[r2SCAN+rVV10] Rb2Cr2Se2S [C2/m]: total magnetic moment per atom = 0.00 Bohr magnetons per atom
[r2SCAN+rVV10] AgAsSe3 [Pbca]: heat of formation = -0.08 eV/atom
[r2SCAN+U] BaO4Ti2 [Immm]: maximum local magnetic moment = 0.63 μ_B, magnetisation μ0M = 0.00 T, energetic preference for ferromagnetism over the lowest-lying alternative ordering = -66 meV per magnetic atom
[a learned potential, harmonic, on a structure that the potential relaxed and DFT didn't] potassium ferrite (KFeO2) [Pna2_1]: MLIP-predicted lowest ω_opt(Γ) (< 0 if imaginary) = 67 cm^-1, ω_max(Γ) (MLIP, no LO-TO splitting) = 775 cm^-1, lowest vibrational wavenumber among modes that double the unit cell (machine-learned force field, negative when imaginary) = 21 cm^-1, largest imaginary phonon frequency from a machine-learning potential (given as negative, 0 if none) = 0 cm^-1, phonon ω_max (MLIP) = 775 cm^-1, MLIP-predicted mean phonon wavenumber = 297 cm^-1